DFT results

Formula & Space group & System & Functional & Result \\
\hline
Ga$_{7}$P$_{6}$Sb & R3m & - & PET-OMat-S (machine-learned potential) & formation energy -0.34 eV per atom \\
Os$_{2}$PuGe$_{2}$ & I4/mmm & - & DFT (r2SCAN) & formation energy -0.39 eV per atom \\
Ga7P2As3Sb2 & Cm & at 2 GPa & DFT (r2SCAN) & longest distance from As to its first shell of neighbours 2.461 Å; change in volume -2.788 % \\
PbLaO$_{2}$Br & I4mm & - & DFT (PBEsol) & elastic constant C13 17.58 GPa; elastic constant C33 28.18 GPa; elastic constant C44 15.27 GPa; Poisson's ratio (Hill average) 0.239; longitudinal speed of sound in a polycrystal 3.013 km/s; transverse speed of sound in a polycrystal 1.764 km/s \\
Ta$_{2}$HfC & Cmmm & +1% uniaxial strain along [100] & DFT (r2SCAN) & density of states within about 0.2 eV of the Fermi level 0.482 states/eV per atom; mean Fermi velocity 4.654 10⁵ m/s; energy relative to the unstrained cell 1.481 meV/atom; uniaxial stress, positive in tension 3.061 GPa \\
Fe$_{2}$Mn$_{2}$Sc$_{4}$Si$_{3}$Ge & Pm & -3% biaxial strain in the (010) plane & hybrid DFT (HSE06) & density of states within about 0.4 eV of the Fermi level 0.364 states/eV per atom; spin polarisation near the Fermi level -31.83 %; largest spin moment on one atom 3.880 μB \\
Ba$_{6}$Se$_{4}$S & C2/m & -2% biaxial strain in the (100) plane & DFT (PBEsol) & calculated band gap 0.00 eV \\
PtSbS & P213 & - & vdW-DF2 & density of states within about 0.4 eV of the Fermi level 0.471 states/eV per atom \\